Computed values

DFT (r2SCAN) gives Ag2Au2In [C2/c] a calculated bandgap of 0.00 eV.

RPBE gives Zr2Be2In(0 0 1) [No. 127] an adsorption energy of CO calculated with the RPBE functional of -3.14 eV.

DFT (r2SCAN) gives NbRu3 [No. 194] a shear modulus of elasticity of 88 GPa and a modulus of elasticity of 240 GPa.

hybrid DFT (HSE06) predicts that CaYIO6 [No. 163] has a calculated bandgap of 4.75 eV.

DFT (PBEsol) predicts that calcite LuBO3 [No. 167] (compare: structure) has a band gap calculated with the PBEsol functional of 4.99 eV.

DFT (r2SCAN) predicts that Zr12Si3O28(PO4)F [No. 1] (nonmagnetic calculation) has an atomic volume of 10.7 A^3/atom.

DFT (r2SCAN) gives In8Rh(PF6)7F6 [No. 1] an atomic volume of 15.0 A^3/atom.

DFT (r2SCAN) gives the neutral Co vacancy in Mn5Co6Ga [No. 65] (under cobalt-rich conditions) a defect formation enthalpy ΔHf of 1.71 eV.